CH$_{2}$CH$_{2}$OH* on F-precovered Ru(0001), 11.8 F nm⁻² (simulation cell of 1.02 nm² in the surface plane) was studied in rev-vdW-DF2, where its net atoms-in-molecules (AIM) charge of the adsorbate equals 0.12 e, its adsorption-induced work function change equals -0.84 eV and its highest harmonic vibrational frequency of the adsorbate equals 3140 cm-1.
Within r2SCAN+rVV10 on rescaled rev-vdW-DF2 geometries, subsurface interstitial H under the ferromagnetic Co(0001) surface (2.1 × 10¹⁴ H atoms/cm², most stable position in the 2.15–4.3 Å depth range) is found to have an E$_{abs}$(H) vs. ½ H$_{2}$(g) (exothermic if < 0) of 0.10 eV.
Within PBEsol on r2SCAN+rVV10 geometries, a freestanding Hf$_{0.5}$Zr$_{0.5}$O$_{2}$ membrane with (001) faces and 6 cation layers, derived from the antipolar orthorhombic Pbca polymorph (indexed using lattice parameters 10.0, 5.2 and 5.1 Å, alternating planes of hafnium and zirconium, uptake of 2 HF per 53 Å² cell on each face) (remark: not checked against measurements) is found to have a surface energy γ (mean of both faces, relative to the crystal and free HF at 0 K) of 0.15 J m⁻², an energy above the monoclinic bulk (space group P21/c), with HF referenced to the free molecule at 0 K of 83.2 meV per cation and an energy of the parent bulk crystal relative to the bulk monoclinic (P21/c) phase of 41.1 meV per cation.
The reaction La(Me2amd)2* + Cl* + H(Me2amd)(g) → La(Me2amd)3* + HCl(g) (Me2amd = N,N'-dimethylacetamidinate) at a top La atom (originally bonded to 8 Cl) on LaCl$_{3}$(10$\bar{1}$0) (lateral cell area of 1.96 nm²) was studied in r2SCAN+rVV10 (remark: not checked against measurements; a state may be metastable), where its energy change on ligand uptake equals 1.33 eV.
the aqueous cleavage of the Si-N bond of SiF3-NHSi(CH3)3 (a cluster model of SiCN) by H3PO4 (3 further explicit waters, etchant at 1 mol/L, associative path) was studied in PBE0-D3(BJ)/SMD//B3LYP-D4 (remark: this method missed its lab check; no saddle was found, so a constrained structure stands in for it), where its relative Gibbs energy of transition state 5 (Si–N scission, 25 °C, separated reactants = 0) equals 31.8 kJ mol⁻¹.
a single Sb adatom on the Rh(110) surface was studied in GGA-PBEsol (remark: the same calculation in r2SCAN+rVV10 missed its lab check on barriers), where its activation energy for adatom hopping along the easiest direction equals 0.604 eV, its surface migration energy by the hopping mechanism, second easiest direction equals 1.530 eV and its energy barrier for the exchange mechanism with a surface atom equals 1.153 eV.
Within PBEsol on HSE06 geometries, the N–In complex (N$_{O}$–In$_{Sn}$) in rutile SnO$_{2}$ (charge +3, spin 1/2, about C1 symmetry, nucleus: Sn with 6 O at 2.02 to 2.35 Å, 3.38 Å from the atom with the most spin) is found to have a net spin within the atom's Voronoi cell of 0.003 electrons.
a Si-centred dangling bond with O₂Si back-bonds near the interface of SiO$_{2}$ grown on Si(110) (1.4 Å into the amorphous SiO2 from interface 1, total charge 0, reaction: among the atoms of Si• + H2S, a step that breaks S-H and forms Si-H) was studied in r2SCAN+rVV10 (remark: one path at one site in one model; the reactants have a lower arrangement; the products have a lower arrangement; not checked against measurements), where its ΔE$_{rxn}$ equals -0.19 eV.
The reaction Hf* + 4 F* + 3 Ga(NMe2)3(g) → Hf vacancy + HfF(NMe2)3(g) + 3 GaF(NMe2)2(g) at a top Hf atom (originally bonded to 6 F) on amorphous-state HfF$_{4}$ (lateral cell area of 1.39 nm²) was studied in ωB97M-V//r2SCAN+rVV10 (remark: r2SCAN+rVV10 missed its lab check on which materials etch; one site of one small amorphous model), where its overall energy of reaction per atom etched equals 4.39 eV.
The reaction Nb-O + CH3OH → Nb-OCH3 + H-O of one molecule with one Nb-O bond in Nb$_{2}$O$_{5}$ with an amorphous structure (for the bond that gave the lowest TS in the search) was studied in PBE0-D3(BJ) on r2SCAN+rVV10 geometries (remark: barely checked against measurements; a learned potential made the glass; probably about 0.2 eV too low, to judge by coupled cluster on molecules; the search is unsure in glasses with a metal; the attacked bond doesn't fully break), where its activation energy E$_{a}$ from the lowest-energy pre-reaction state at the bond equals 0.22 eV.
Within r2SCAN+rVV10, polar orthorhombic (Pca21) HfO2 with Ti on 12.5% of the cation sites ((111) film at -2% biaxial strain, one quasi-random Hf28Ti4O64 cell, uniform polarization reversal with the polar and spacer layers swapping roles) (remark: not checked against measurements) is found to have an energy barrier to polarisation reversal, ΔE$_{b}$ of 58.6 meV per formula unit, an energy difference between the reversed and initial states at fixed dopant positions of -0.8 meV per formula unit, a switched charge density along c divided by two (P$_{s}$) of 60.3 μC/cm2 and an out-of-plane spontaneous polarisation of 36.0 μC/cm2.
Within RPBE, niobium nitride (NbN) (Fm$\bar{3}$m) (shear plane (111), shear direction [$\bar{1}$$\bar{1}$2], remaining stresses zero) (remark: not checked against measurements; in r2SCAN the structure is unstable, or nearly so, even before it's strained; earlier instabilities weren't tested) is found to have an engineering shear strain γ at the ideal shear strength of 28 %.
The 21 Ga atoms in a-In–Ga–Zn–O with cation ratio In:Ga:Zn = 1:3:6 (defect-free, melt-quenched sample 5) was studied in r²SCAN (remark: not checked against measurements; a learned potential made the glass), where its Ga 1s XPS binding energy shift from the all-Ga average (initial-state approximation, mean of the 15 sites coordinated to 4 O) equals 0.06 eV and its Ga 1s XPS binding energy shift from the all-Ga average (initial-state approximation, mean of the 6 sites coordinated to 5 O) equals -0.15 eV.
Within RPBE on rescaled r2SCAN geometries, a free-standing 1.19 nm thick (101) film of MoSi2 (I4/mmm) (12 atomic layers, both faces Si-terminated and cut 0.99 Å above the next Mo layer, with 7.4 F atoms/nm² adsorbed in an ordered layer on the top face) (remark: not checked against measurements) is found to have a [E(slab + n F) − E(slab) − (n/2) E(F$_{2}$)]/n without ZPE of -3.73 eV.
Within r2SCAN ΔSCF on r2SCAN+rVV10 geometries, an N atom (bonded to 2 C and Zr; N-C 1.44 to 1.45 Å, N-Zr 2.05 Å) of intact adsorbed Zr(NMe2)4 on bare Cu(111) (coverage 0.67 per nm²) (remark: its lab check passed, but had no case like this) is found to have a N 1s BE (vs. E$_{F}$, one-point calibration to experiment) of 397.92 eV.
Within rev-vdW-DF2, cluster of 5 Pd atoms on freestanding single-layer MoS$_{2}$ with one S vacancy per 16 top-layer S sites (no chemical reaction with the support) (remark: the same calculation in r2SCAN+rVV10 missed its lab check; the flat form isn't level) is found to have an E(heaped or upright) − E(flat-lying) of -0.11 eV.
hydrogen interstitial (H_i) in amorphous In-Ti oxide with In:Ti = 5:1 (number of atoms: 155, sample index: 2) was studied in r²SCAN (remark: a learned potential made the glass; the activation energy is too high, to judge by measurements on In-Ga-Zn oxides), where its long-range diffusion barrier relative to the most stable site, q = +1 equals 1.46 eV.
Zn at the Ru(0001)/N-terminated WC-type TaN(0001) coincidence interface (interfacial solute density of one atom per 1.01 nm², 16:13 surface cells in coincidence at 13.9°, TaN side strained by 2.2% and 2.2%) was studied in r²SCAN (remark: not checked against measurements; an idealized interface, with no sites tried inside the TaN), where its solute binding energy at the most stable site relative to a substitutional site in bulk Ru, negative if bound equals -1.01 eV.
Within DD-RSH-CAM, Ti at an interstitial site (Ti$_{i}$) in Al$_{7}$BN$_{8}$ (Cm) (ordered alloy) (remark: the guest may have taken a host atom's site) is found to have a distance between Ti and its nearest neighbor N in the +2 charge state of 1.94 Å and a distance between Ti and its nearest neighbor N in the +1 charge state of 2.06 Å.
The reaction N2H4(g) + CH3* → N2H3* + CH4(g) (exchange with a surface group; the molecule's H atom bonds to the surface group's C atom, and the rest of the molecule stays on the surface) at a surface Ga atom on H/GaN(0001), with the reaction site excluded from the H coverage (H coverage of 3/4 monolayer, adjacent Ga-H group, surface supercell of 1.05 nm²) was studied in transition-state theory on HSE06-D3(BJ)//r2SCAN+rVV10 (remark: not checked against measurements), where its log10 r (r in s⁻¹ per free site), from the gas phase at 1 Torr and 700 °C equals 4.2, its log10 r (r in s⁻¹ per free site), from the gas phase at 1 Torr and 900 °C equals 3.7, its log10 r (r in s⁻¹ per free site), from the gas phase at 1 Torr and 1100 °C equals 3.3, its log10(k/s⁻¹) from the adsorbed state at 700 °C equals 5.6, its log10(k/s⁻¹) from the adsorbed state at 900 °C equals 6.9 and its log10(k/s⁻¹) from the adsorbed state at 1100 °C equals 7.8.
a free-standing (111) film of 6 cation layers cut from monoclinic (P21/c) Hf0.5Zr0.5O2 (Hf and Zr in alternate planes, bare, doped with 2 Y for Hf and 1 O vacancy per 49 Å² cell, dopants in the second cation layer) was studied in one-shot HSE06 on r2SCAN+rVV10 orbitals and geometries (remark: the same calculation in r2SCAN+rVV10 missed its lab check), where its ΔE$_{seg}$ of Y from the middle of the slab (favorable if < 0) equals -0.599 eV per Y.
an additional iridium atom in the amorphous La$_{2}$O$_{3}$ matrix (ε$_{F}$ = E$_{g}$/2, referenced to the VBM) was studied in r²SCAN (remark: not checked against measurements; a learned potential made the glass), where its equilibrium charge state equals 1 e.
Within GGA-PBEsol, the band of the bend of OH bonded to Si (the lower in wavenumber of 2 such; 2 modes per cell) at the reacting site after the step O-H* + SiMe3(NEt2) → O-SiMe2(NEt2)* + CH4 on amorphous SiO2 with 4.1 OH per nm² (1.5 nm² cell) (remark: not checked against measurements; one small patch, and a learned potential made the glass; the product may have lower forms) is found to have an infrared band strength per cell for out-of-plane polarisation of 41 km/mol.
A gain peak (mostly the C-H stretch of CH3 bonded to C) in the infrared difference spectrum (after less before, reacting groups only, field normal to the surface, 20 cm-1 line width) of the step O-H* + GaEt3 → O-GaEt2* + C2H6 on hydroxylated monoclinic HfO2(-111), with 2.3 terminal OH and 2.3 bridging OH per nm² (1.3 nm² cell) was studied in r2SCAN+rVV10 (remark: such values missed their lab check in r2SCAN+rVV10; the product may have lower forms), where its wave number (harmonic) equals 3040 cm-1.